| Formula | Symmetry | Theory | Remark | Formation energy per atom [eV per atom] |
|---|---|---|---|---|
| RbCrVCl6 | P-31c, #163 | DFT (r2SCAN) | - | -1.75 |
| Ir2PbGa2 | P6_3/mmc, #194 | MACE-MPA-0 (machine-learned potential) | - | -0.13 |
| SrCaPd2Cd4Si2 | C2, #5 | r²SCAN-L | doubtful: it includes the strain energy of another functional's geometry | -0.35 |
| Ca3LaSe4 | Cmmm, #65 | hybrid DFT (HSE06) | doubtful: it includes the strain energy of another functional's geometry | -2.17 |
| HfZrV2C2N2 | C2/m, #12 | r²SCAN+D3(BJ) | doubtful: it includes the strain energy of another functional's geometry | -1.12 |
| Ag5Al7 | Amm2, #38 | hybrid DFT (HSE06) | - | -0.02 |
| InAl2GaP3As | Pm, #6 | WC | doubtful: it includes the strain energy of another functional's geometry | -0.42 |
| Pt7Al | Fm-3m | r²SCAN+SOC | - | -0.33 |
| PuRu3B2 | P6/mmm, #191 | DFT (r2SCAN) | - | -0.49 |
| BaAu3Ni2 | P6/mmm, #191 | DFT (PBEsol) | - | -0.26 |
| Nb2WReS8 | Amm2 | rev-vdW-DF2 | doubtful: it includes the strain energy of another functional's geometry | -1.10 |
| Ir4Al5 | P-1, #2 | DFT (PBEsol) | doubtful: it relaxed to a cell whose proportions differ from the given one's by over 8% | -0.59 |
| GdCuSi | P4/nmm, #129 | DFT (r2SCAN) | - | -0.63 |
| GaSCl | R3m, #160 | PET-MAD-S 1.6+D3(BJ) (machine-learned potential) | - | -1.13 |
| C16H8Br2P2O2 | P21/c | r²SCAN+D3(BJ) | doubtful: the cells may differ in a second way, such as a distortion that only some of them made, so their differences needn't come from the stated change | -0.07 |
| TlCuSnTe3 | P2_1/m, #11 | hybrid DFT (HSE06) | doubtful: it includes the strain energy of another functional's geometry | -0.19 |